Calculated properties

| Formula | Symmetry | System | Method | Remark | Result |
|---|---|---|---|---|---|
| Be2Sn2AsP3 | C2 | - | r2SCAN | signs depend on the cell's orientation | piezoelectric coefficient e34 -0.04 C/m²; piezoelectric coefficient e36 -0.05 C/m² |
| YAgOTe | P4/nmm | electrons as charge carriers | r2SCAN + spin-orbit coupling | - | Seebeck coefficient (1e+18 cm⁻³ doping, 600 K) -731 uV/K; Seebeck coefficient (1e+19 cm⁻³ doping, 600 K) -533 uV/K; Seebeck coefficient (1e+20 cm⁻³ doping, 600 K) -339 uV/K; Seebeck coefficient (1e+21 cm⁻³ doping, 600 K) -159 uV/K |
| Cu2ZnSiSe3S | Cm | at 300 K | r2SCAN | - | frequency below which phonons contribute 50% of κL 31 cm⁻¹; frequency below which phonons contribute 90% of κL 61 cm⁻¹ |
| Sr5Ge2N6 | C2/c | holes | HSE06 + spin-orbit coupling | - | Seebeck coefficient (1e+18 cm⁻³ doping, 900 K) 734 uV/K; Seebeck coefficient (1e+19 cm⁻³ doping, 900 K) 536 uV/K; Seebeck coefficient (1e+20 cm⁻³ doping, 900 K) 339 uV/K; Seebeck coefficient (1e+21 cm⁻³ doping, 900 K) 149 uV/K |